[r2SCAN meta-GGA] SrB2O4 (P21/c): highest polar longitudinal frequency = 1221 cm-1
[r2SCAN+U and HSE06] triclinic TaMnZn2O6 (P1, no. 1): highest polar longitudinal frequency = 800 cm-1